[r2SCAN meta-GGA] hexagonal ZrAl3C3 (zirconium aluminum carbide) in P6_3/mmc, no. 194: energy of formation = -0.44 eV per atom
[r2SCAN meta-GGA] Os8Al4Ge3Si6 in C2/c: net moment = 0.00 μB per atom